Computed values

formula	space group	case	method	remark	result
Al₂Ca intermetallic	Fd3̄m	native aluminum interstitial, in an interstitial hole (non-split), lowest formation energy among the sites found	PBEsol + dilute-defect thermodynamics	not checked against measurements	effective (Arrhenius) formation energy at 300 °C (stoichiometric crystal) 2.98 eV; effective (Arrhenius) formation energy at 300 °C (0.2 at.% excess Al) 2.53 eV; effective (Arrhenius) formation energy at 300 °C (0.2 at.% excess Ca) 3.52 eV
gaseous InMeF(dmp)	-	name: (3-dimethylaminopropyl)fluoro(methyl)indium	G0W0@ωB97X-D3(BJ)//ωB97X-D3(BJ)	not checked against measurements	binding energy of occupied level 8 (counted from the highest, with levels of like energy grouped) 13.5 eV; binding energy of occupied level 9 (counted from the highest, with levels of like energy grouped) 13.7 eV; binding energy of occupied level 10 (counted from the highest, with levels of like energy grouped) 13.7 eV; binding energy of occupied level 11 (counted from the highest, with levels of like energy grouped) 14.8 eV; binding energy of occupied level 12 (counted from the highest, with levels of like energy grouped) 15.3 eV; binding energy of occupied level 13 (counted from the highest, with levels of like energy grouped) 16.2 eV
Br adsorbed on clean W(110), coverage 4.7 nm⁻²	-	reaction 1/2 Br2(g) → Br(surface), in-plane supercell area: 0.85 nm2	rev-vdW-DF2//r2SCAN+rVV10	r2SCAN+rVV10 missed its lab check	mean reaction energy (from zero up to this coverage) -2.63 eV; mean reaction energy (from 3.5 per nm² up to this coverage) -2.61 eV
indium gallium zinc oxide InGaZnO₄	-	recoil event initiated on the oxygen sublattice, layered Ga/Zn-ordered structure (b < a < c), PKA bonded to 2 Ga and 2 Zn, 182-atom supercell at 0 K, recoil along [0.73 1 0.09], 38° from aiming at a bonded neighbour, passing 0.5 Å from the O atom 3.2 Å ahead	r2SCAN molecular dynamics	this method missed its lab check in oxides; may be off, as a trajectory didn't conserve energy well; may depend on the k-points and the cell's size	threshold displacement energy (for any lasting damage) 15.0 eV; threshold displacement energy (for a Frenkel pair, not necessarily of the struck atom) 15.0 eV
Ir(CH₂CHCH₂)(CO)₃* → Ir(CH₂CHCH)(CO)₃* + H* on Ir(111) precovered with 5.6 NH/nm²	-	periodic surface cell of 1.61 square nanometres	RPBE//rev-vdW-DF2	the layer has a lower arrangement that the search missed; the barrier may be far too high, as the path may not begin at the reactant's lowest pose; the layer rearranges into a higher form than its reference, and a lower one may exist; the search may have missed a lower arrangement of the layer	energy of the transition state relative to the gas-phase reactant 0.52 eV
amorphous In-Ga oxide (In:Ga = 1:5)	-	In atom (bonded to 5 O; to 4 O without the defect; 3.83 Å from the defect) at interstitial H (charge -1; as H on metal; nearest metals Ga at 1.5 Å, In at 2.5 Å, Ga at 2.8 Å, Ga at 2.9 Å and Ga at 3.2 Å)	r2SCAN	not checked against measurements; a learned potential made the glass; usually not the lowest form at this charge; without the cell's charged background, about 0.2 eV higher per unit of positive charge; with the core hole its sign may differ	initial-state In 1s binding-energy shift (relative to its element's mean in the defect-free film) 0.08 eV; initial-state In 1s binding-energy shift (relative to the same atom without the defect) -0.26 eV
N vacancy near the interface of Si₃N₄ on the polar faces of GaN	-	interface 1, GaN (0001) (Ga face)/amorphous Si₃N₄, d = 5.1 Å into the Si₃N₄	r2SCAN	one site in one model; a metastable level in HSE06; the glass itself may hold the carrier; includes a wider rearrangement of the stack; the carrier is trapped on other atoms nearby; its rebonding leaves an atom further out short of a bond; the same calculation in HSE06 missed its lab check	transition level above valence band of GaN (+3/+2) 0.65 eV
amorphous mixed oxide of indium, gallium and zinc in the atomic proportions 1:2:1	-	O atom (bonded to 2 In and 1 Ga; 3.41 Å from the defect) at an O vacancy holding two H (charge +2; as one H on metal and a hydroxyl; the missing O was bonded to 2 In, 1 Ga and 1 Zn; nearest metals Zn at 2.0 Å, In at 2.2 Å, In at 2.3 Å, Ga at 2.5 Å and In at 3.4 Å)	r2SCAN	not checked against measurements; a learned potential made the glass; without the cell's charged background, about 0.2 eV higher per unit of positive charge; with the core hole its sign may differ	initial-state O 1s binding-energy shift (relative to its element's mean in the defect-free film) 0.12 eV; initial-state O 1s binding-energy shift (relative to the same atom without the defect) 0.22 eV
Si_N-doped cubic BN (F-43m) at 1.56% N-site occupancy (1.3×10^21 cm^-3)	-	neutral impurities periodically arranged on sites of 3m symmetry, undoped crystal's r2SCAN cell dimensions, no spin-orbit interaction	LAK on r2SCAN geometries	not checked against measurements; another form is close in energy, and other methods may prefer it	magnetic moment per dopant 1 μB; magnetic moment on Si 0.22 μB; magnetic moment on Si's neighbors 0.29 μB
Br-doped CdTe (F-43m, 4.5×10²⁰ cm⁻³, 3.12% of Te sites substituted)	-	periodically arranged neutral impurities, cell dimensions from r2SCAN+rVV10 for the undoped crystal, no spin-orbit interaction	TASK on r2SCAN geometries	not checked against measurements	dopant scattering potential for electrons (rms matrix element times cell volume, between states 0.48 Å⁻¹ apart and 1.21 eV from the band edge) 56 eV Å³
gallium nitride GaN	P6₃mc	tin on the gallium site at the undissociated basal-plane screw dislocation, Burgers vector 1/3⟨11-20⟩, line along ⟨11-20⟩, core structure: shuffle set, in the middle of a six-membered ring, one defect per 12.7 Å of line	r2SCAN	-	distance from Sn to its nearest atom (at the core, charge +1) 2.07 Å; Löwdin charge of Sn (at the core, charge +1) 1.47 e; distance of its best site from the core's centre (charge +1) 1.3 Å; excess Voronoi volume of its best site in the clean core (charge +1) 2.1 %
AlN:Zn,Ti (16.7 and 16.7 cat%, respectively), layered hexagonal structure with the layers fixed flat	-	+2% biaxial strain relative to the wurtzite phase's (0001) plane, one Al₃₂Zn₈Ti₈N₄₈ SQS cell	r2SCAN+rVV10	not checked against measurements	energy relative to the wurtzite film 198.9 meV per formula unit